Pb$_{4}$SnSe$_{4}$Te(11-20) slab in R3m, 6.5 Å film / GGA-PBEsol / mean nearest-neighbour (NN) spacing 2.772 Å / separation of the film's two opposite outermost atomic planes 4.445 Å / min. internuclear distance 2.554 Å
W$_{3}$MoSe$_{6}$Te$_{2}$ in Pmm2, Sb incorporated on the Te sublattice, 1 in 4 / GGA-PBE (remark: doubtful: it includes the strain energy of another functional's geometry) / substitution energy 1.4 eV
MoRe in R-3m / GGA-PBEsol (remark: doubtful: it includes the strain energy of another functional's geometry) / formation energy 0.2 eV per atom
cristobalite-type boron arsenate, neutral B antisite on the As site, 30-atom cell, from the pure elements / DFT-LDA (remark: doubtful: it includes the strain energy of another functional's geometry) / formation energy -0.1 eV
Cu$_{2}$InAlO$_{4}$ in C2/m / SevenNet-0 (machine-learned potential) / volume 12 Å³ per atom
IrPd(11-20) slab in R-3m, 5.4 Å film / GGA-PBEsol / surface energy per unit area 2.6 J/m²
ReMoW$_{2}$S$_{8}$, neutral S vacancy (next to 1 Mo, 1 Re and 1 W) in a sheet, 36-atom cell / GGA-PBEsol / electronic density of states near the Fermi level (within about 0.4 eV) 0.224 states/eV per atom
Ga$_{3}$Te$_{2}$S in C2/m / DFT-LDA (remark: doubtful: it includes the strain energy of another functional's geometry) / formation energy -0.4 eV per atom
IrCuAl$_{4}$ in I422, Ni incorporated on the Ir sublattice, 1 in 4 / GGA-PBEsol / unit cell dimension a 6.013 Å / lattice constant c 4.921 Å / avg. dopant–NN distance (10 neighbors) 2.503 Å / relative change in volume per atom -1.653 %
MgZnO$_{2}$(11-20) slab in P3m1, 9.8 Å film / DFT-LDA / electron affinity 4.1 eV
FeCoNi2 in Pmm2, (110) surface, 8.1 Å film / MEAM (force field) / surface energy per unit area 1.8 J/m²
Au$_{2}$Cu(0001) slab in P-3m1, 6.7 Å film / DFT-LDA / surface energy per unit area 1.0 J/m²
α-cristobalite SiO2 in P41212, Ge substituting for Si, 1 in 8 / GGA-PBEsol (remark: doubtful: it includes the strain energy of another functional's geometry) / substitution energy 3.5 eV
HfFeSe(110) slab in F-43m, 8.1 Å film / GGA-PBEsol (remark: doubtful) / vacuum work function 3.7 eV
Ni2GeSi, (100) film, about 9 Å thick, with Ti for the outermost Ge / GGA-PBEsol / electronic density of states near the Fermi level (within about 0.2 eV) 0.509 states/eV per atom
Ga$_{2}$SeS in P6$_{3}$mc, 2D sheet, 1 layer / SevenNet-0+D3(BJ) (machine-learned potential) / formation energy -0.6 eV per atom